Simulation summary

Compound	Symmetry	System	Functional	Remark	Result
CHOH adsorbed on the (0001) surface of ruthenium precovered with 0.6 p-cymene per nm²	-	1.59 nm² cell, cymene: p-cymene	optB88-vdW//rev-vdW-DF2	the same calculation in rev-vdW-DF2 missed its lab check on clean surfaces; an adsorbed state may be short-lived; the clean surface's cell may differ in width	coverage-induced change in adsorption energy from the clean surface (positive if weaker) 0.13 eV
the reaction Cu(hfac)(cod)* → Cu(cod)* + hfac* on Al-terminated θ-CuAl2(001) precovered with 1.6 CH3CH(CH2)CH3 per nm²	-	1.83 nm² cell, cod: 1,5-cyclooctadiene, hfac: hexafluoroacetylacetonate	harmonic transition-state theory on rev-vdW-DF2	this method missed its lab check on clean surfaces' barriers; the surface itself rearranges; an adsorbed state may be short-lived; it may split as it lands; the layer has a lower arrangement that the search missed; the layer rearranges into a lower form than its reference; no saddle was found on the path; may be too fast, as any rise to the separated fragments isn't counted	log10 of the forward rate constant in s⁻¹ at 200 °C 12.6; log10 of the forward rate constant in s⁻¹ at 300 °C 12.8; log10 of the forward rate constant in s⁻¹ at 400 °C 12.9
bare Ir(111)	-	ordered monolayer of the sulfonic acid C18H38O3S (R-SO3H → RSO3* + ½ H2, R = octadecyl), 4.49 molecules per nm², 2 per cell	r²SCAN+rVV10 on rev-vdW-DF2 geometries	not checked against measurements	substrate work function before coating 5.64 eV
amorphous HfO2 with 6.7 OH per nm²	-	S atom (in a molecule with no bond to the surface; bonded to 3 O and C) of intact adsorbed MeSO3H, coverage 0.84 per nm²	HSE06 ΔSCF on r²SCAN+rVV10 geometries	not checked against measurements; one small patch, and a learned potential made the glass; at best metastable, as a reacted form is lower	chemical shift ΔEb of the S 2p3/2 core level relative to S with 3 O and one C as bonded neighbours in an isolated CH3SO3H molecule -1.57 eV
BAs (F-43m) with 6.25% of the As atoms replaced by Si (2.3×10²¹ cm⁻³)	-	periodic array of neutral dopants, at the undoped r2SCAN lattice, no spin-orbit coupling	TASK on r²SCAN geometries	the same calculation in HSE06 missed its lab check	hole Drude effective mass 0.350 m0; bare plasma energy 3.00 eV
palladium silicide	P-62m	Fe2P-type structure, in tension along [0001], other stresses relaxed	PBEsol	the same calculation in r2SCAN missed its lab check; in r2SCAN an instability sets in before the peak	ideal strength in tension (first peak of the true stress vs. strain curve) 26.9 GPa
Si nitride Si-N bond cleavage by HF2⁻ (SiF3-N(SiH3)2 cluster, aqueous phase)	-	4 further explicit waters, etchant at 1 mol/L, associative path	r²SCAN-D4/SMD//B3LYP-D4	this method missed its lab check; the change with temperature is unreliable; ωB97M-V's Si-N barriers are far below those from measured etch rates	log10 of the per-bond transition state theory rate in s⁻¹ at 80 °C in 1 M etchant 7.7
fluorinated bixbyite In2O3(111), with 10.1 F per nm²	-	recoil ejection of InF from the surface, kick along the outward normal to the group InF as a whole with ligands that it shared with its neighbours, which has 2 In-O, 3 In-F and 1 F-In bonds to the surface and whose In lies 1.32 Å below the highest atom, 1.78 nm² cell at 0 K	r2SCAN	-	average In-O bond length to the surface before the kick 2.13 angstrom; average In-F bond length to the surface before the kick 2.23 angstrom; F–In distance (bond to the surface, before recoil) 2.28 angstrom; In-F bond length within the group before the kick 2.08 angstrom; group Bader charge q_Bader before recoil 1.33 e; net Bader charge of the kicked indium atom prior to recoil 2.08 e
clean Cu(111) surface	-	C atom (bonded to 3 H and C; one of 4 alike) of intact adsorbed Zr(NEtMe)4, coverage 0.67 per nm²	r²SCAN ΔSCF on r²SCAN+rVV10 geometries	its lab check passed, but had no case like this; the hole is probably overscreened in this small cell; a charge-transfer final state, so the main line may lie higher	C 1s BE (vs. EF, one-point calibration to experiment) 285.71 eV
gaseous MnCp(CO)2(N2)	-	name: dicarbonyl(cyclopentadienyl)(dinitrogen)manganese	B2GP-PLYP-D3(BJ)//ωB97X-D3(BJ)	not checked against measurements	ionisation energy (vertical) 8.17 eV
CaF2(111) slab	-	reaction Ca* + CO(g) → Ca(CO)* at a top Ca atom (originally bonded to 7 F), 1.52 nm² cell	ωB97M-V//r²SCAN+rVV10	not checked against measurements	reaction energy of the ligand's uptake -0.22 eV
indium gallium zinc oxide	R3m	Ce on the Zn site (Ce(Zn)), ordered model, charge +2	r2SCAN	-	nearest-neighbor Ce–O distance 2.10 angstrom; Ce–O stretching force constant for the nearest O atom 10.2 eV/Å²; 2nd to 4th shortest Ce–O interatomic distance 2.14 angstrom; k_stretch(Ce–O) for the 2nd–4th closest O atoms to Ce 9.7 eV/Å²; Ce–O distance (5th nearest O atom) 2.45 angstrom; k_stretch(Ce–O) for the 5th nearest O 2.6 eV/Å²
tungsten carbide	P-6m2	WC-type structure, in shear on (0001) along [2-1-10], other stresses relaxed	r2SCAN	-	small-strain shear modulus 318 GPa
(0001)-oriented β-Si3N4 with 6.0 OH and 6.0 NH surface species per nm²	-	band of the bend of NH bonded to two Si (mixed with the torsion of OH bonded to Si; the lower in wavenumber of 2 such; one mode per cell) at the reacting site before the step O-H* + SiMe3(NMe2) → O-SiMe3* + HNMe2, 1.5 nm² cell	PBEsol	such values missed their lab check in r2SCAN+rVV10	harmonic vibrational frequency 855 cm^-1
nickel monoaluminide	Pm-3m	La on the Al site (La(Al)), rich limits set by the pure elements or spontaneous vacancies, ignoring other compounds	r2SCAN	not checked against measurements	La impurity formation energy in the Ni-rich limit, referenced to bulk La 2.86 eV; La impurity formation energy in the Al-rich limit, referenced to bulk La 3.92 eV
non-crystalline In–Ga–Zn oxide with [In]:[Ga]:[Zn] = 3:1:2	-	Zn atom (bonded to 4 O; 3.31 Å from the defect) at interstitial H (charge -1; as H on metal; nearest metals In at 1.9 Å, In at 2.0 Å, Zn at 2.3 Å, Zn at 2.8 Å and In at 3.2 Å)	LAK on r²SCAN geometries	such values missed their lab check; a learned potential made the glass; usually not the lowest form at this charge	⁶⁷Zn quadrupolar coupling constant C_Q 10.9 MHz